When Ag2BPd6 [Fm-3m] is calculated with r2SCAN meta-GGA, the formation energy is -0.20 eV/atom.
We ran r2SCAN meta-GGA on Rb3AlF6 [C2/m] and found that its formation energy is -3.41 eV/atom.